Re at the Σ3 (112)[1-10] symmetric tilt grain boundary in bcc W, one solute atom per 0.74 nm² / DFT (r2SCAN) (remark: this method missed its lab check) / lowest segregation energy, referenced to a substitutional site in bulk W (negative values favour segregation): -0.25 eV